DFT results

crystal & space group & case & method & result \\
\hline
Ba$_2$(BO$_3$)(NO$_3$) & #25 & - & r2SCAN & ρ 4.95 g cm⁻³; signed distance to the hull of all other phases (positive above) 101 meV per atom; cohesive energy per atom 5.31 eV/atom \\
TaPd6Tl & P-6m2 & - & PBE & atomic volume 16.2 Å^3/atom \\
KCrSe & Cmcm & - & r2SCAN & atomic volume 29.3 Å^3/atom \\
Y$_3$AsTe$_2$Cl$_2$ & #65 & - & r2SCAN & atomic volume 30.9 Å^3/atom \\
MgCd$_2$ & #189 & no spin & r2SCAN & ρ 6.51 g cm⁻³; cohesive energy per atom 1.33 eV/atom; D(E$_F$) 0.31 per eV per atom \\
monoclinic trirutile CrTa$_2$O$_6$ & - & - & r²SCAN+U & maximum altermagnetic spin splitting 0.09 eV; average AM spin splitting 0.022 eV; energy of the lowest non-altermagnetic order relative to the lowest altermagnetic order 1.2 meV per magnetic atom \\
CsPSO6 & P21 & - & r²SCAN+rVV10 & B$_0$ 21 GPa \\
LaAuSn & P-6m2 & - & r2SCAN & ΔE$_f$ -0.91 eV/atom \\